r2SCAN+rVV10 gives rhombohedral LiSr$_{2}$Rh (space group R3m) a magnetic moment per atom of 0.0 Bohr magnetons per atom.